DFT results

We ran r2SCAN+rVV10 on a (120) slab of SO$_2$ (space group #41) and found that its specific surface energy is 0.17 J m⁻².
We ran r²SCAN on a (10-12) slab of Zr$_5$Si$_3$N (space group #193) and found that its specific surface energy is 2.05 J m⁻².
We ran r²SCAN on a (210) slab of TiIrGe (space group #62) and found that its specific surface energy is 1.74 J m⁻².
We ran r²SCAN on a (110) slab of Ti$_2$Co$_5$GaB$_2$ (space group #127) and found that its specific surface energy is 2.58 J m⁻².
We ran r²SCAN on a (100) slab of Ra$_2$CuScO$_4$ (space group #123) and found that its specific surface energy is 0.92 J m⁻².
We ran r2SCAN+rVV10 on a (111) slab of Ga$_4$Sb$_3$As (space group #215) (remark: may be polar) and found that its specific surface energy is 0.90 J m⁻².
When a (121) slab of MnPt$_4$ (space group #87) is calculated with r²SCAN, the specific surface energy is 1.60 J m⁻².
We ran r²SCAN on the (10-10) surface of Zr3Ti2Al3 (space group P63/mcm) and found that its specific surface energy is 1.84 J m⁻².
We ran r²SCAN on a (100) slab of Cs$_2$Sn$_2$O$_3$ (space group #62) and found that its specific surface energy is 0.10 J m⁻².
When the (0001) surface of InAlO2 (space group R-3m) is calculated with r²SCAN, the specific surface energy is 0.56 J m⁻².
We ran DFT-LDA on a (0001) slab of CdTi$_3$N$_2$ (space group #194) and found that its specific surface energy is 1.78 J m⁻².
When a (110) slab of MnAu$_4$ (space group #87) is calculated with r²SCAN, the specific surface energy is 1.20 J m⁻².